Calculated properties

r2SCAN + T-matrix and Boltzmann transport predicts that C on Hf's site in monoclinic HfO2 (space group P21/c) (charge -4, C relaxed off the site, like an interstitial beside a vacancy, no free-carrier scattering, 1e20 defects/cm³, averaged over directions) (remark: this method missed its lab check on dopants that give free carriers; the defect's scattering is probably a little low; the host's anharmonic force constants fit less well than usual) has a κL (300 K, boundary MFP 20 nm) of 4.02 W/mK, a κL (300 K, boundary MFP 100 nm) of 5.56 W/mK and a κL (300 K, boundary MFP 1000 nm) of 7.44 W/mK.